[PBEsol] Si₃CGe₂ (space group P3m1): electronic density of states near the Fermi level (within about 0.2 eV) = 0.141 states/eV per atom